First-principles data

Crystal & Symmetry & Case & Method & Remark & Surface energy [J/m2] & experiment \\
\hline
ThCu4Zn & F-43m & (210) surface & r²SCAN & - & 1.7 & - \\
La3AlN & P63/mmc & (10-11) surface & r²SCAN & - & 0.9 & - \\
samarium orthoaluminate perovskite(1 2 1) & - & - & r²SCAN & - & 1.6 & - \\
Al2O3 & C2/c & (010) surface & r²SCAN & - & 1.6 & Al2O3 (phase not stated): mean surface energy 0.905 J/m² (face) \\
L12 MgAg₃(1 1 0) & Pm-3m, no. 221 & - & r²SCAN & - & 1.1 & - \\
tetragonal potassium niobium oxide(2 1 0) & - & - & r²SCAN & - & 0.9 & - \\
Ba₂SrMg₂Cu₂P₄(10-12) & P-3m1, no. 164 & - & r²SCAN & may be polar & 0.8 & - \\
KHf4Ta2N9 & C2/m & (001) surface & r²SCAN & - & 0.3 & - \\
magnesium cadmium beryllium sulfide (Mg₂Cd₅Be₃S₁₀) & I-4, no. 82 & (3 1 0) face & r²SCAN & - & 0.5 & - \\
SnSbTe₂I(0001) & P321, no. 150 & - & r2SCAN+rVV10 & - & 0.1 & - \\
tantalum molybdenum nitride (TaMo₅N₉) & Cm, no. 8 & (0 2 3) face & r²SCAN & - & 2.0 & - \\
magnesium selenide (MgSe) & P6₃/mmc, no. 194 & (21-30) face & r²SCAN & - & 0.6 & - \\
ScW2Mo & F-43m & (311) surface & r²SCAN & - & 2.4 & - \\
kappa-Hf₉W₄S(10-10) & - & - & r²SCAN & - & 1.8 & - \\
rhodium palladium phosphide (RhPdP) & Pnma, no. 62 & (0 1 1) face & r²SCAN & - & 1.5 & - \\
AgFe(CO₃)(SeO₃) & R3, no. 146 & (10-17) face & r2SCAN+U & - & 0.4 & - \\
Zr6CN3 & R3 & (01-12) surface & r²SCAN & - & 2.0 & - \\
Zr2AgH3 & P4/nmm & (102) surface & r²SCAN & - & 1.4 & - \\
Hf₂O₂SeS(1 1 0) & P2₁, no. 4 & - & r²SCAN & - & 0.9 & - \\
(C₃AsN₃BrF₇)(C₃AsN₃F₈)₃(-1 1 1) & P1, no. 1 & - & r2SCAN+rVV10 & - & 0.1 & - \\
Ta4V3WSi16 & P222 & (111) surface & r²SCAN & - & 1.9 & - \\
lanthanum thorium oxide (La₂Th₂O₇) & Fd-3m, no. 227 & (3 3 1) face & r2SCAN+rVV10 & - & 1.0 & - \\
titanium tantalum carbide (Ti₄Ta₂C₅) & C2/m, no. 12 & (1 3 1) face & r²SCAN & - & 2.1 & - \\
lanthanum vanadium oxide (LaV₃O₉) & Pna2₁, no. 33 & (0 1 0) face & GGA-PBEsol & - & 0.3 & - \\
niobium vanadium carbide (Nb₄V₃C₆) & R3, no. 146 & (12-32) face & r²SCAN & - & 1.9 & - \\
magnesium zirconium oxide (Mg₂ZrO₄) & C2/m, no. 12 & (1 0 0) face & r²SCAN & - & 0.8 & - \\
(SF₆)(F₂) & R-3, no. 148 & (10-11) face & r2SCAN+rVV10 & - & 0.1 & - \\
CdIn₂SiP₄(1 0 3) & I-42m, no. 121 & - & r2SCAN+rVV10 & - & 1.0 & - \\
potassium lanthanum sulfide (KLaS₂) & R-3m, no. 166 & (0001) face & r2SCAN+rVV10 & - & 0.6 & - \\
potassium niobium oxide (K₇Nb₈O₂₄) & Pm-3m, no. 221 & (2 1 1) face & r²SCAN & - & 0.9 & - \\
V₄RuAu₂ intermetallic & I4/mmm, no. 139 & (0 0 1) face & r²SCAN & - & 1.1 & - \\
Li₃Ta₈Ir₈Al₃Sn₃Ge₂(11-20) & R3m, no. 160 & - & r²SCAN & - & 2.3 & - \\